DFT results

Q: What does optB88-vdW//rev-vdW-DF2 give for the decomposition of surface-bound N(CH3)2 to surface-bound CH3NCH2 and hydrogen adatom on Ru(0001) (remark: the same calculation in rev-vdW-DF2 missed its lab check)?
A: The forward activation barrier from the adsorbed reactant is 0.49 eV.

Task: estimate the optB88-vdW//rev-vdW-DF2 result for the reaction Al(acac)(CH3)2* → Al(CH3)2* + acac* on Mo(111) (acac: acetylacetonate) (remark: the same calculation in rev-vdW-DF2 missed its lab check; the barrier may be far too high, as the path may not begin at the reactant's lowest pose).
Answer: forward activation barrier from the adsorbed reactant 0.48 eV and transition-state energy referenced to the vapor-phase reactant -2.48 eV